Calculated properties

* Al3GaO6 (Cm): PBE atomic volume 10.0 Å³ per atom
* CaCH2O3Cl (C2/m), neutral Ca vacancy, 32-atom cell, from the pure elements: PBE energy of formation 7.55 eV
* Se (Pbam, no. 55), I_Se center, 3.12% I: PBEsol+SOC (remark: doubtful) average DOS within approximately ±0.4 eV of the Fermi level 0.436 states/eV per atom
* SrMn2O4 (C2/c), Zn substituting for Mn (site 1 of 2), 1 in 8: PBE unit-cell parameter a 8.649 Å, lattice parameter b 9.874 Å, c 6.050 Å, mean dopant-site bond length (CN = 4) 2.007 Å, volume change per atom 0.347 %